DFT results

Calculations on BiMg2HfO6 (bismuth magnesium hafnium oxide) (space group R3) with r²SCAN yield a magnetization M of 0.1 Bohr magnetons per atom.
Calculations on SrAtF (space group P4/nmm) with r2SCAN+rVV10 yield a strontium electric field gradient (Vzz) of 3.79 ×10²¹ V/m², a η of the EFG at Sr of 0.00, a magnitude of the Sr quadrupole coupling constant of 28.0 MHz, a highest nuclear quadrupole resonance frequency of strontium of 4.66 MHz, an astatine electric field gradient (Vzz) of -4.15 ×10²¹ V/m² and a η of the EFG at At of 0.00.